PBEsol+SOC gives trigonal Sn2GeSi9 [P3m1, No. 156] (under uniaxial strain of -1.2% in the [0001] direction) a density of states N(E) averaged over approximately EF ± 0.4 eV of 0.122 states/eV per atom.
PBEsol gives rhombohedral Pb3GeS4 [R-3m, No. 166] a Voigt–Reuss–Hill shear modulus of 36.00 GPa, a Hill-averaged Young's modulus of 90.48 GPa, a C11 of 105.4 GPa, a C12 of 29.33 GPa, a C13 of 48.44 GPa and a C33 of 94.97 GPa.
M08-SO predicts that orthorhombic TiSi3C4 [Amm2, No. 38] ((001) biaxial strain, ε = -1%) has a theoretical band gap Eg of 4.8 eV.
r2SCAN+rVV10 gives rhombohedral Y2In2AlN5 [R-3m, No. 166] a reciprocal of the direction-averaged inverse hole effective mass of 0.631 m_0.